Crystal & Symmetry & Theory & Result \\
\hline
AgPdBr₅ & C2/c & r2SCAN+rVV10 & electrons per atom (filled shells, Ag 4d) 9.7; band centre from the Fermi level (filled shells, Ag 4d) -3.43 eV; electrons per atom (filled shells, Pd 4d) 8.7; band centre from the Fermi level (filled shells, Pd 4d) -3.29 eV; electrons per atom (filled shells, Br 4p) 5.3; band centre from the Fermi level (filled shells, Br 4p) -2.48 eV \\
Ba₂Mg₃Pd₂ & C2/m & r2SCAN & electrons per atom (filled shells, Ba 5p) 6.0; band centre from the Fermi level (filled shells, Ba 5p) -14.06 eV; electrons per atom (filled shells, Pd 4d) 9.7; band centre from the Fermi level (filled shells, Pd 4d) -2.87 eV \\
SmNi₂Ge₂ & I4/mmm & r2SCAN & electrons per atom (filled shells, Ge 4p) 3.1; band centre from the Fermi level (filled shells, Ge 4p) -3.44 eV \\
Zr₆AgBi & Fmmm & r2SCAN & electrons per atom (filled shells, Bi 6p) 3.6; band centre from the Fermi level (filled shells, Bi 6p) -3.48 eV \\
TiNi₁₄Al & P4/mmm & r2SCAN & electrons per atom (filled shells, Ti 3d) 3.0; band centre from the Fermi level (filled shells, Ti 3d) -2.81 eV; electrons per atom (filled shells, Ni 3d) 8.8; band centre from the Fermi level (filled shells, Ni 3d) -2.27 eV; electrons per atom (filled shells, Al 3p) 2.6; band centre from the Fermi level (filled shells, Al 3p) -4.36 eV \\
V₄NiAuC₂ & P6̄m2 & r2SCAN & electrons per atom (filled shells, C 2p) 3.3; band centre from the Fermi level (filled shells, C 2p) -4.68 eV \\
BaAg2CrS4 & I-42m & r2SCAN & electrons per atom (filled shells, Ag 4d) 9.8; band centre from the valence band top (filled shells, Ag 4d) -4.01 eV; electrons per atom (filled shells, Ba 5p) 6.0; band centre from the valence band top (filled shells, Ba 5p) -13.20 eV; electrons per atom (filled shells, Cr 3d) 4.7; band centre from the valence band top (filled shells, Cr 3d) -3.10 eV \\
Sc₃PdS & Cmcm & r2SCAN & electrons per atom (filled shells, Sc 3d) 1.8; band centre from the Fermi level (filled shells, Sc 3d) -1.89 eV; electrons per atom (filled shells, Pd 4d) 9.2; band centre from the Fermi level (filled shells, Pd 4d) -3.57 eV; electrons per atom (filled shells, S 3p) 4.7; band centre from the Fermi level (filled shells, S 3p) -5.22 eV \\
C₂H₆AlCl₃Te & Pbcm & r2SCAN+rVV10 & electrons per atom (filled shells, Al 3p) 1.5; electrons per atom (filled shells, C 2p) 3.5; band centre from the valence band top (filled shells, C 2p) -4.00 eV; electrons per atom (filled shells, H 1s) 0.7; band centre from the valence band top (filled shells, H 1s) -5.51 eV; electrons per atom (filled shells, Te 5s) 1.7 \\
Na2CaPuSe4 & P2/m & r2SCAN+rVV10 & electrons per atom (filled shells, Pu 6d) 2.4; electrons per atom (filled shells, Pu 5f) 5.1; band centre from the valence band top (filled shells, Pu 5f) -1.20 eV; electrons per atom (filled shells, Se 4p) 4.9; band centre from the valence band top (filled shells, Se 4p) -1.49 eV \\
Sm(OH)₂Cl & Pnma & r2SCAN & electrons per atom (filled shells, Cl 3p) 5.5; band centre from the valence band top (filled shells, Cl 3p) -1.34 eV \\
scheelite-type BaWO₄ & - & r2SCAN & electrons per atom (filled shells, Ba 5p) 6.0; band centre from the valence band top (filled shells, Ba 5p) -9.60 eV; electrons per atom (filled shells, W 5d) 3.2; band centre from the valence band top (filled shells, W 5d) -3.20 eV; electrons per atom (filled shells, O 2p) 4.9; band centre from the valence band top (filled shells, O 2p) -1.66 eV \\
Rb₂NaVOF₅ & I4mm & r2SCAN+U & electrons per atom (filled shells, F 2p) 5.7; band centre from the valence band top (filled shells, F 2p) -4.03 eV \\
SrLa₂Cu₂O₆ & I4/mmm & r2SCAN+U & electrons per atom (filled shells, O 2p) 5.0; band centre from the valence band top (filled shells, O 2p) -2.34 eV \\
Ba₂YPdO₆ & Fm3̄m & r2SCAN & electrons per atom (filled shells, O 2p) 5.0; band centre from the Fermi level (filled shells, O 2p) -1.84 eV \\
SiI3 & R-3 & r2SCAN+rVV10 & electrons per atom (filled shells, Si 3p) 2.4; electrons per atom (filled shells, I 5p) 5.1; band centre from the valence band top (filled shells, I 5p) -1.44 eV \\
C₄H₂Cl₂O₃ & P1̄ & r2SCAN+rVV10 & electrons per atom (filled shells, Cl 3p) 5.0; band centre from the valence band top (filled shells, Cl 3p) -3.04 eV \\
BaZn₂(AsO₄)₂ & R3̄ & r2SCAN & electrons per atom (filled shells, Ba 5p) 6.0; band centre from the valence band top (filled shells, Ba 5p) -10.40 eV; electrons per atom (filled shells, Zn 3d) 9.9; band centre from the valence band top (filled shells, Zn 3d) -3.98 eV; electrons per atom (filled shells, As 4s) 0.5; band centre from the valence band top (filled shells, As 4s) -8.50 eV \\
LaCu3O4 & Pm-3n & r2SCAN+U & electrons per atom (filled shells, O 2p) 4.9; band centre from the Fermi level (filled shells, O 2p) -4.03 eV \\
Rb₅PTe & P4/mmm & r2SCAN+rVV10 & electrons per atom (filled shells, Te 5p) 5.3; band centre from the valence band top (filled shells, Te 5p) -2.33 eV \\
La₂CoRhN & P4/mmm & r2SCAN & electrons per atom (filled shells, Rh 4d) 8.4; band centre from the Fermi level (filled shells, Rh 4d) -1.92 eV; electrons per atom (filled shells, N 2p) 4.1; band centre from the Fermi level (filled shells, N 2p) -4.09 eV \\
Sc₁₂ZnIn₃ & P4/mmm & r2SCAN & electrons per atom (filled shells, In 5p) 2.9; band centre from the Fermi level (filled shells, In 5p) -1.89 eV \\
BaIn₂SnBr₆ & R3 & r2SCAN+rVV10 & electrons per atom (filled shells, Ba 5p) 6.0; band centre from the valence band top (filled shells, Ba 5p) -12.40 eV; electrons per atom (filled shells, In 5s) 1.9; band centre from the valence band top (filled shells, In 5s) -2.35 eV; electrons per atom (filled shells, In 5p) 1.0; electrons per atom (filled shells, Sn 5s) 1.9 \\
Sr₂SnTe₂S₂ & P2₁/m & r2SCAN+rVV10 & electrons per atom (filled shells, Sn 5s) 1.3; band centre from the valence band top (filled shells, Sn 5s) -8.69 eV; electrons per atom (filled shells, Sn 5p) 2.3; electrons per atom (filled shells, Te 5s) 1.8; band centre from the valence band top (filled shells, Te 5s) -10.69 eV; electrons per atom (filled shells, Te 5p) 4.8 \\
Mg2NiCu4Zn & P4/mmm & r2SCAN & electrons per atom (filled shells, Ni 3d) 9.1; band centre from the Fermi level (filled shells, Ni 3d) -1.36 eV; electrons per atom (filled shells, Cu 3d) 9.8; band centre from the Fermi level (filled shells, Cu 3d) -3.20 eV; electrons per atom (filled shells, Zn 3d) 10; band centre from the Fermi level (filled shells, Zn 3d) -7.73 eV \\
Pd14AlSn & P4/mmm & r2SCAN & electrons per atom (filled shells, Sn 5p) 2.4; band centre from the Fermi level (filled shells, Sn 5p) -4.39 eV \\
TlPuVCl₆ & P3̄1c & r2SCAN+U & electrons per atom (filled shells, V 3d) 3.6; band centre from the valence band top (filled shells, V 3d) -0.79 eV; electrons per atom (filled shells, Cl 3p) 5.4; band centre from the valence band top (filled shells, Cl 3p) -3.39 eV \\
2H-AgCoO2 & P63/mmc & r2SCAN+U & electrons per atom (filled shells, Ag 4d) 9.7; band centre from the valence band top (filled shells, Ag 4d) -3.44 eV; electrons per atom (filled shells, Co 3d) 7.2; band centre from the valence band top (filled shells, Co 3d) -2.19 eV; electrons per atom (filled shells, O 2p) 5.0; band centre from the valence band top (filled shells, O 2p) -3.87 eV \\
Magnéli phase V₅O₉ & - & r2SCAN+U & electrons per atom (filled shells, V 3d) 3.0; band centre from the Fermi level (filled shells, V 3d) -3.83 eV; electrons per atom (filled shells, O 2p) 4.9; band centre from the Fermi level (filled shells, O 2p) -5.08 eV \\
PdAl₆ & Cmcm & r2SCAN & electrons per atom (filled shells, Pd 4d) 9.3; band centre from the Fermi level (filled shells, Pd 4d) -5.06 eV; electrons per atom (filled shells, Al 3p) 2.1; band centre from the Fermi level (filled shells, Al 3p) -4.53 eV \\
Cs₂TlCl₅ & Pnma & r2SCAN+rVV10 & electrons per atom (filled shells, Cs 5p) 6.0; band centre from the valence band top (filled shells, Cs 5p) -5.79 eV; electrons per atom (filled shells, Tl 6s) 1.0; band centre from the valence band top (filled shells, Tl 6s) -5.55 eV; electrons per atom (filled shells, Tl 6p) 1.4; electrons per atom (filled shells, Cl 3p) 5.5 \\
Sr₂Zn₄Ge₃Bi & P4̄m2 & r2SCAN & electrons per atom (filled shells, Bi 6s) 1.9; band centre from the Fermi level (filled shells, Bi 6s) -11.52 eV; electrons per atom (filled shells, Bi 6p) 3.9; band centre from the Fermi level (filled shells, Bi 6p) -3.61 eV \\